We ran SevenNet-0 (machine-learned potential) on orthorhombic HfZr$_{2}$TiO$_{8}$ (Imm2) and found that its volume is 12.5 Å³/atom.
We ran r2SCAN+SOC on tetragonal CaMgY$_{2}$(110) surface (P4/mmm) (7.9 Å thick) and found that its density of states within about 0.2 eV of the Fermi level is 1.293 states/eV per atom.